Computed values

* Al$_3$BSb$_3$As (space group No. 38): DFT-HSE06 (remark: doubtful: it includes the strain energy of another functional's geometry) ΔE$_{mix}$ vs. Amm2 Al$_3$BSb$_4$ and Amm2 Al$_3$BAs$_4$ -42.05 meV/atom